DFT results

1. PbFeSr2O6 [P21/c]: r2SCAN+rVV10 (remark: not the ground state) density of states within about 0.4 eV of the Fermi energy 0.096 states/eV per atom, spin polarization near the Fermi level 58.70 %, maximum local spin moment 3.260 μB
2. NiCoY2B2N2 [P-4m2]: r2SCAN meta-GGA density of states within about 0.4 eV of the Fermi energy 0.310 states/eV per atom
3. Ta4MoSe10 [Cm], Nb substituting for Ta (site 3 of 4), 1 in 12: rev-vdW-DF2 density of states within about 0.4 eV of the Fermi energy 0.554 states/eV per atom
4. ReO3-type titanium(III) fluoride, Cl(F) center, 1 out of 24: DFT-LDA density of states within about 0.4 eV of the Fermi energy 0.607 states/eV per atom, spin polarization near the Fermi level 81.99 %, total magnetic moment per cell 8.002 μB, maximum local spin moment 0.886 μB
5. NiAu4Cu3 [Pmmm], neutral Ni vacancy, 32-atom cell: DFT (PBEsol) density of states within about 0.4 eV of the Fermi energy 0.435 states/eV per atom
6. Ca2MgCu3Sn4 [C222], Ni substituting for Cu (8-fold site), 1 in 9: r2SCAN meta-GGA density of states within about 0.4 eV of the Fermi energy 0.360 states/eV per atom
7. Al4NiPt4Ru3 [Cm], neutral V(Al) center (next to 3 Al, 4 Pt and 3 Ru), simulation box of 36 atoms: AM05 density of states within about 0.4 eV of the Fermi energy 0.764 states/eV per atom
8. ReMo2NbS8 [Pmm2], I(S) center (next to 1 Mo and 2 Nb), 1 out of 16: r2SCAN+D3(BJ) density of states within about 0.4 eV of the Fermi energy 0.296 states/eV per atom
9. WTaSSe3 [Cm], Sb(Se) center (site 1 of 6), 1 out of 12: r2SCAN+D3(BJ) density of states within about 0.4 eV of the Fermi energy 0.292 states/eV per atom
10. Zn9Cu3Mg [P-1], neutral V(Zn) center (14-fold site), simulation box of 26 atoms: HSEsol density of states within about 0.4 eV of the Fermi energy 0.178 states/eV per atom
11. RbCuF3 (rubidium copper trifluoride) [Cmmm], Sr(Rb) center, 1 out of 6: r2SCAN meta-GGA density of states within about 0.4 eV of the Fermi energy 0.374 states/eV per atom
12. Al3InN3As [Pm], Ge(As) center, 1 out of 4: mTASK density of states within about 0.4 eV of the Fermi energy 0.116 states/eV per atom